First-principles data

| Crystal | Symmetry | Case | Method | Remark | Electron work function [eV] |
|---|---|---|---|---|---|
| hexagonal Ti2Ge | P-62m | (10-10) slab, 11.9 Å film | r2SCAN | - | 3.96 |
| CaZrIr2 | P4/mmm | (110) surface, 6.8 Å film | v2-sregTM | - | 3.86 |
| rhombohedral Ir2CoPt | R3m | (11-20) slab, 6.7 Å film | r2SCAN | doubtful | 4.73 |
| tetragonal Cu8In | I4/mmm | (110) slab, 11.0 Å film | TM | - | 4.53 |
| MgLa2Zn | Fm-3m | (110) surface, 8.0 Å film | HSE06 | - | 3.23 |
| KRhTe2 | P-3m1 | (10-10) surface, 10.6 Å film | PBEsol | - | 4.00 |
| SrCo2Ga2 | I4/mmm | (100) surface, 6.2 Å film | HSE06 | - | 3.44 |
| Mg2YPd | Cmcm | (001) surface, 12.4 Å film | HSE06 | - | 3.21 |